Simulation summary

LiAg3Se2 (No. 164) was studied in r2SCAN+D4, where its D_calc equals 6.35 g/cm^3, its energy relative to the most stable decomposition products equals 87 meV/atom and its DOS at the Fermi level equals 0.01 per eV per atom.
YBeO2F (No. 62) was studied in DFT-r2SCAN, where its D_calc equals 4.14 g/cm^3, its energy relative to the most stable decomposition products equals 359 meV/atom and its cohesive energy per atom equals 6.25 eV atom⁻¹.
Within DFT-r2SCAN, CaFe15As32 (C2/m) is found to have a D_calc of 6.96 g/cm^3, an energy relative to the most stable decomposition products of 91 meV/atom, a cohesive energy per atom of 3.51 eV atom⁻¹ and a DOS at the Fermi level of 0.23 per eV per atom.
EuNb2V2 (P21/c) was studied in DFT-r2SCAN, where its D_calc equals 6.86 g/cm^3, its energy relative to the most stable decomposition products equals 98 meV/atom, its cohesive energy per atom equals 4.82 eV atom⁻¹ and its DOS at the Fermi level equals 1.10 per eV per atom.